At the DFT-r2SCAN level, AgFe2NaS4 (space group No. 7) shows an E_form of -0.67 eV/atom.

At the DFT-r2SCAN level, C9Mo6OsW2 (space group No. 189) shows an E_form of -0.10 eV/atom.

According to DFT-r2SCAN, NiB8 (space group Pm) has an E_form of 0.06 eV/atom.

At the DFT-r2SCAN level, GaMnSi (space group No. 65) shows an E_form of -0.14 eV/atom.

At the DFT-r2SCAN level, CuGaO (space group No. 11) shows an E_form of -1.14 eV/atom.

According to DFT-r2SCAN, As3CuKMn3 (space group No. 99) has an E_form of -0.45 eV/atom.

According to r²SCAN+U, CuNi2O3 (space group Ama2) has an E_form of -1.06 eV/atom.

According to r²SCAN+rVV10, CoMoP5Pd3 (space group No. 4) has an E_form of -0.48 eV/atom.

At the r²SCAN+rVV10 level, Bi2AlO5 (space group C2/c) shows an E_form of -1.88 eV/atom.

When FeAl2O4 (hercynite, Fd-3m) is measured, the formation enthalpy is -1947.7 kJ/mol, or -2.8838 eV/atom (298 K). At the r²SCAN+U+rVV10 level, iron aluminate (space group No. 141) shows an E_form of -2.86 eV/atom.

According to DFT-r2SCAN, GeN2Zn2 (space group No. 4) has an E_form of -0.21 eV/atom.

At the r²SCAN+rVV10 level, Ni2Se3 (space group No. 148) shows an E_form of -0.34 eV/atom.

At the DFT-r2SCAN level, HfZn3 (space group No. 166) shows an E_form of -0.22 eV/atom.

According to DFT-r2SCAN, Cr2CoGa (space group P3m1) has an E_form of -0.06 eV/atom.

According to DFT-r2SCAN, ScW (space group No. 129) has an E_form of 0.09 eV/atom.

According to DFT-r2SCAN, GdN2Ta (space group No. 194) has an E_form of -1.54 eV/atom.

At the DFT-r2SCAN level, Mo9Ge (space group P4/mmm) shows an E_form of 0.03 eV/atom.

According to DFT-r2SCAN, Al2BaO6Te (space group No. 1) has an E_form of -2.61 eV/atom.

According to DFT-r2SCAN, AlGe5 (space group Cmcm) has an E_form of 0.02 eV/atom.

According to DFT-r2SCAN, Co5Pd3 (space group R-3m) has an E_form of 0.08 eV/atom.

According to r²SCAN+rVV10, Pt2S6SiTi (space group No. 194) has an E_form of -0.55 eV/atom.

At the DFT-r2SCAN level, Cu3Zn3In (space group P21/m) shows an E_form of -0.08 eV/atom.

At the DFT-r2SCAN level, Pd6Bi (space group R-3m) shows an E_form of -0.13 eV/atom.

At the DFT-r2SCAN level, B3H11Li2 (space group No. 1) shows an E_form of -0.27 eV/atom.

According to r²SCAN+rVV10, CoGeS4 (space group No. 2) has an E_form of -0.40 eV/atom.

At the DFT-r2SCAN level, TlYbZnCl7 (space group P-1) shows an E_form of -1.64 eV/atom.

At the DFT-r2SCAN level, VAsO5 (space group P1) shows an E_form of -1.57 eV/atom.

At the r²SCAN+rVV10 level, Cr3Se2Te (space group No. 63) shows an E_form of -0.55 eV/atom.

At the DFT-r2SCAN level, Li4IrO4 (space group P2/c) shows an E_form of -1.59 eV/atom.

According to DFT-HSE06, Zn2Ga3MoO8 (space group P4322) has an E_form of -1.82 eV/atom.

At the DFT-r2SCAN level, FeMn5 (space group No. 12) shows an E_form of 0.02 eV/atom.

At the DFT-r2SCAN level, ordered Sn0.25Si0.75 (space group No. 10) shows an E_form of 0.07 eV/atom.